Simulation summary

Compound & Space group & Functional & Result \\
\hline
BaPbTaNbO6 & I4/mmm, No. 139 & MACE-MPA-0 (machine-learned potential) & G_Hill 58.99 GPa; Hill-averaged Young's modulus 158.2 GPa; maximum zone-centre vibrational frequency of the computational cell 607.0 cm⁻¹; ΔH_mix relative to BaPbTa2O6 (P4/mmm) and BaPbNb2O6 (P4/mmm) -7.661 meV per atom; VRH Poisson's ratio 0.341; longitudinal sound speed in the polycrystalline material 5.391 km s⁻¹ \\
BaYCuSe3 & P21/m & PBEsol & G_Hill 28.27 GPa; Hill-averaged Young's modulus 71.16 GPa; VRH Poisson's ratio 0.259; longitudinal sound speed in the polycrystalline material 3.937 km s⁻¹; polycrystalline shear wave velocity 2.247 km s⁻¹; θD from the mean sound velocity 250.8 K \\
FeCo3Ni12 & P4/mmm, No. 123 & PET-OMat-S (machine-learned potential) & G_Hill 94.04 GPa; Hill-averaged Young's modulus 240.5 GPa; C11 257.6 GPa; C12 143.2 GPa; C13 142.9 GPa; C33 257.8 GPa \\
Ba3HfZr2P6 & C2/m, No. 12 & PET-OMat-S (machine-learned potential) & G_Hill 43.82 GPa; Hill-averaged Young's modulus 109.4 GPa; maximum zone-centre vibrational frequency of the computational cell 307.5 cm⁻¹; ΔH_mix relative to BaZrP2 (R-3m) and BaHfP2 (R-3m) 0.205 meV per atom; VRH Poisson's ratio 0.249; longitudinal sound speed in the polycrystalline material 4.966 km s⁻¹ \\